Computed values

orthorhombic MoMnP (Pnma) by r2SCAN => formation energy -0.50 eV atom⁻¹
YBiO (I4/mmm) by r2SCAN+rVV10 => formation energy -2.24 eV atom⁻¹